Simulation summary

| Formula | Symmetry | Case | Theory | Remark | Result |
|---|---|---|---|---|---|
| short-circuited Mo(110)/wurtzite Al0.75Sc0.25N(0001)/Mo(110) capacitor | - | 8 cation planes thick, ordered alloy with zigzag chains of the rarer cation, bcc Mo strained to fit the film, abrupt single-domain model, planes counted from the interface that the polarization points away from | r2SCAN+rVV10 | not checked against measurements; the electrode is strained by up to 6.3% | cation ⟨q_Bader⟩ in cation layer 7 2.26 e; cation ⟨q_Bader⟩ in cation layer 8 2.05 e |
| gaseous TaCl4(NEtMe) | - | name: tetrachloro(ethylmethylamido)tantalum | ωB97X-D3(BJ) | - | maximum Cl-Ta-N angle 109 ° |
| As in place of one Ir atom 2.3 Å below the Al/Ir-terminated IrAl(110) surface | - | - | BEEF-vdW on rescaled rev-vdW-DF2 geometries | the same calculation in rev-vdW-DF2 missed its lab check on pure metals | ΔE_sub (As from AsH3(g) − 3/2 H2(g), Ir to Ir(s)) 2.13 eV; ΔE_seg (this site minus the equivalent site at 4.4 Å depth) -0.76 eV |
| gas-phase dissociation GaMe(OMe)⁻ → GaMe + OCH3⁻ | - | - | ωB97M-V//ωB97X-D3(BJ) | not checked against measurements | dissociation energy D_0 2.20 eV |
| V_O–Al complex (2 Al in place of 2 Hf adjacent to the vacancy) near the HfO2/In2O3 interface (both amorphous) | - | 0.0 Å into the amorphous HfO2 from interface 1 | HSE06 | one site in one model; a lower structure may be missing; a hybrid's energy for a metal is a doubtful reference; not checked against measurements | passivation reaction energy (negative if exothermic) exchanging atoms with fcc Al and hcp Hf (Fermi level at mid-gap of amorphous In2O3) 6.37 eV |
| the gas-phase dissociative electron attachment e⁻ + GeH(GeH3) → GeH⁻ + GeH3 | - | - | B2GP-PLYP-D3(BJ)//ωB97X-D3(BJ) | not checked against measurements | thermochemical onset at 0 K 1.29 eV |
| pristine TiN(100) | - | (cyclopentadienyl)indium adsorbed, 1.16 nm² cell | transition-state theory on optB88-vdW//r2SCAN+rVV10 | not checked against measurements; its electronic state is in doubt | Arrhenius parameter E_a of molecular desorption at 250 °C 0.68 eV; log10 of the first-order rate constant for molecular desorption in s⁻¹ at 150 °C 7.8; log10 of the first-order rate constant for molecular desorption in s⁻¹ at 250 °C 9.4; log10 of the first-order rate constant for molecular desorption in s⁻¹ at 350 °C 10.5; log10 of the first-order rate constant for molecular desorption in s⁻¹ at 450 °C 11.2 |
| Ni at the (10-12)[1-210] symmetric tilt grain boundary in hcp Ru | - | 1.46 solute atoms per nm² | PBEsol | the same calculation in r2SCAN missed its lab check | minimum segregation energy over all sites, relative to the most stable bulk Ru site (negative if bound) -0.58 eV |
| bare C54 TiSi2(001) surface | - | reaction Hf(NMe2)4 → C8H23HfN4* + H* (by C-H scission; Hf(NMe2)4 = tetrakis(dimethylamido)hafnium) at a full inhibitor layer of aniline (bound by aniline → C6H6N* + H*; 4.5 per nm²), 1.57 nm² cell | optB88-vdW//r2SCAN+rVV10 | not checked against measurements; the inhibitors move aside, over an unknown barrier; the slab has a lower form | reaction energy from the separated reactants to the adsorbed products 1.00 eV |
| InGaZnO4 | P2/m | N on O's site next to Sn on Ga's site, Ga and Zn ordered in rows, charge +1, spin 1/2, on the O site with 2 Ga and 2 Zn at a mean 2.03 Å, about C1 symmetry, nucleus: O with 1 Zn at 1.99 Å and 3 In at 2.16 to 2.17 Å, 2.89 Å from the atom with the most spin | HSE06 | - | ¹⁷O A-tensor eigenvalue of smallest magnitude -4.13 MHz; intermediate-magnitude principal value of the ¹⁷O hyperfine tensor -4.26 MHz; largest-magnitude principal value of the ¹⁷O hyperfine tensor -20.4 MHz; core-polarisation term of the isotropic ¹⁷O HFCC 4.34 MHz |
| gas-phase ion-pair formation e⁻ + Ca(allyl)2 → Ca(allyl)⁺ + allyl⁻ + e⁻ | - | - | r2SCAN-D4//ωB97X-D3(BJ) | not checked against measurements | thermochemical onset at 0 K 7.28 eV |
| α-Al2O3 | R-3c, rhombohedral | pair made of C replacing O and Ge replacing Al, charge -1, atom: C with 1 Ge at 1.78 Å and 3 Al at 1.86 to 1.93 Å, part of the defect | r2SCAN ΔSCF | such values missed their lab check | initial-state contribution to the C 1s core-level shift relative to substitutional C on the Al site in charge state +1 -11.70 eV |